First-principles data

[r2SCAN+rVV10] VHfS4 (space group C2/m, no. 12): formation energy from the elements = -1.35 eV per atom
[r2SCAN+U+rVV10] TiCl2F (space group Immm, no. 71): formation energy from the elements = -2.53 eV per atom
[r2SCAN meta-GGA] hexagonal InYO3 (space group P6_3cm, no. 185): formation energy from the elements = -2.86 eV per atom
[r2SCAN meta-GGA] Co21Ga0.5Cr1.5B6 (space group Fm-3m, no. 225), randomly mixed alloy: formation energy from the elements = -0.09 eV per atom
[r2SCAN+rVV10] Y2OCl3 (space group C2/m, no. 12): formation energy from the elements = -2.98 eV per atom
[r2SCAN+rVV10] HfSiSe0.5S0.5 (space group P4/nmm), random alloy: formation energy from the elements = -1.21 eV per atom
[r2SCAN+rVV10] HgSe0.238Te0.762 (space group P3_221, no. 154), randomly mixed alloy: formation energy from the elements = -0.17 eV per atom
[r2SCAN+rVV10] YTe2S (space group Cmcm): formation energy from the elements = -1.29 eV per atom
[r2SCAN meta-GGA] Pt2Al2.25In0.75 (space group P-3m1), random alloy: formation energy from the elements = -0.92 eV per atom
[r2SCAN meta-GGA] Al2ZnGeN4 (space group I-42m, no. 121): formation energy from the elements = -0.97 eV per atom
[r2SCAN meta-GGA] AgIn0.75As0.25Se2 (space group R-3m), random alloy: formation energy from the elements = -0.38 eV per atom
[r2SCAN+U] Fe2YBaO5 (space group P4/mmm, no. 123): formation energy from the elements = -2.59 eV per atom
[r2SCAN+rVV10] Ta2BSe2 (space group R-3m, no. 166): formation energy from the elements = -0.91 eV per atom
[r2SCAN+rVV10] Sc0.5Ti0.5Te (space group P6_3/mmc, no. 194), randomly mixed alloy: formation energy from the elements = -1.08 eV per atom
[r2SCAN+rVV10] Bi2OS2 (space group P4/nmm, no. 129): formation energy from the elements = -0.79 eV per atom
[r2SCAN+rVV10] Cs2SnSe2S (space group C2/m): formation energy from the elements = -1.13 eV per atom